Computed values

With r2SCAN+rVV10, we obtain for a surface Co atom (bonded to 9 Co, and to I of the adsorbate; level with the adsorbate-free surface's top heavy atom; one of 7 alike) beside intact adsorbed HfI4 on bare Co(0001) slab (coverage 1.19 per nm²) a shortest bond length Co-Co of 2.40 Å, a longest bond length Co-Co of 2.49 Å and a bond length Co-I (to the adsorbate) of 2.86 Å.